First-principles data

Task: estimate the PET-OMAD-S (machine-learned potential) result for ordered KI0.25Cl0.75 (#221).
Answer: E_f -1.84 eV atom⁻¹

Task: estimate the MACE-MPA-0 (machine-learned potential) result for GdPdSb (#186).
Answer: E_f -1.09 eV atom⁻¹

Q: What does HSE06 give for Cd2SePo (#122)?
A: The E_f is -0.58 eV atom⁻¹.

Task: estimate the PET-OMat-S (machine-learned potential) result for Ba2AuIn3Al4 (P-4m2).
Answer: E_f -0.34 eV atom⁻¹

Task: estimate the vdW-DF2 result for Zr4Ti2NbBi (#38).
Answer: E_f 0.05 eV atom⁻¹

Task: estimate the LDA result for WTi2SiC4 (P3m1) (remark: doubtful: it includes the strain energy of another functional's geometry).
Answer: E_f 0.05 eV atom⁻¹

Task: estimate the r²SCAN+SOC result for Sc2Cu4AlGa5 (#65).
Answer: E_f -0.33 eV atom⁻¹

Task: estimate the HSE06 result for TaW2MoN4 (#187) (remark: doubtful: it includes the strain energy of another functional's geometry).
Answer: E_f -0.45 eV atom⁻¹

Task: estimate the r²SCAN+D3(BJ) result for Y3CuZnAg (#139).
Answer: E_f -0.31 eV atom⁻¹

Task: estimate the r²SCAN+rVV10 result for silver lanthanum double tungstate (#82) (remark: doubtful: it includes the strain energy of another functional's geometry).
Answer: E_f -2.50 eV atom⁻¹

Task: estimate the LDA result for CaPb2Te3 (#71) (remark: doubtful: it includes the strain energy of another functional's geometry).
Answer: E_f -0.79 eV atom⁻¹

Task: estimate the WC result for HfCoPt2 (#123) (remark: doubtful: it includes the strain energy of another functional's geometry).
Answer: E_f -0.84 eV atom⁻¹